At the r2SCAN+SOC level, mobile holes (h⁺) in YZn3N3 in P63/mmc (remark: The undoped crystal's own electrons and holes change the coefficient by 10 μV/K or more up to 10¹⁸ per cm³ at 900 K, and the second set's often at heavier doping and lower temperature too. Those values hang on the gap, and on giving electrons and holes the same relaxation time. r2SCAN usually makes a gap too narrow. HSE06 gives these bands a gap of 1.84 eV) shows a Seebeck coefficient at 600 K (doping 1e+18 per cm³) of 649 μV/K, a Seebeck coefficient at 600 K (doping 1e+19 per cm³) of 451 μV/K, a Seebeck coefficient at 600 K (doping 1e+20 per cm³) of 257 μV/K and a Seebeck coefficient at 600 K (doping 1e+21 per cm³) of 77 μV/K.

At the r2SCAN+SOC level, electrons in Ca2ZnAsN in P21/m (remark: The undoped crystal's own electrons and holes change the coefficient by 10 μV/K or more up to 10¹⁸ per cm³ at 900 K, and the second set's often at heavier doping and lower temperature too. Those values hang on the gap, and on giving electrons and holes the same relaxation time. r2SCAN usually makes a gap too narrow. HSE06 gives these bands a gap of 1.45 eV) shows a Seebeck coefficient at 300 K (doping 1e+18 per cm³) of -616 μV/K, a Seebeck coefficient at 300 K (doping 1e+19 per cm³) of -419 μV/K, a Seebeck coefficient at 300 K (doping 1e+20 per cm³) of -228 μV/K and a Seebeck coefficient at 300 K (doping 1e+21 per cm³) of -80 μV/K.